a free-standing (101) film of 6 cation layers cut from tetragonal (P42/nmc) Hf0.5Zr0.5O2, indexed on a 3.6 × 3.6 × 5.2 Å cell, Hf and Zr in alternate planes, bare, doped with 2 Ga for Hf and 1 O vacancy per 45 Å² cell, dopants in the outermost cation layer | LDA on r²SCAN+rVV10 geometries (remark: not checked against measurements; the doped film is only metastable) | solution energy per Ga from beta-Ga₂O₃, precipitating monoclinic HfO₂: 0.324 eV per Ga | Δ(E_vac,near − E_vac,far) on doping (faces near to and far from the dopants): 0.01 eV